Computed values

With r²SCAN, we obtain for W2Pd12InGa in I4/mmm a density of states within about 0.4 eV of the Fermi level of 0.618 states/eV per atom and an energy of mixing from WPd6In and WPd6Ga in the P4/mmm structure of 4.275 meV/atom.